| Compound | Method | Energy relative to the Pmma order [meV/atom] |
|---|---|---|
| zinc-blende GeSi | LDA | 7.812 |